{"compound": "Zr5Si2Te", "space_group": "I4/mcm", "method": "r2SCAN", "bulk modulus K [GPa]": 131}
{"compound": "B2 Ca1 O6 Pb1", "space_group": "R-3, No. 148", "method": "r2SCAN", "Vzz at the B nucleus [×10²¹ V/m²]": 2.70, "quadrupole asymmetry parameter for boron": 0.00, "B NQCC (absolute value) [MHz]": 2.65, "highest NQR transition frequency for B [MHz]": 1.33, "Vzz at the O nucleus [×10²¹ V/m²]": 7.74, "quadrupole asymmetry parameter for oxygen": 0.99}